DFT results

Compound  Symmetry  Case  Method  Ballistic conductance per area (across the (001) plane) [×10¹⁵ S/m²]  Ballistic conductance per area (across the (100) plane) [×10¹⁵ S/m²]  Ballistic conductance per area (across the (110) plane) [×10¹⁵ S/m²]  Ballistic conductance per area (across the (101) plane) [×10¹⁵ S/m²]  Ballistic conductance per area (across the (111) plane) [×10¹⁵ S/m²]
Pt$_2$CdZn  P4/mmm, No. 123  r2SCAN-relaxed structure  PBEsol  0.741  0.637  0.576  0.624  0.597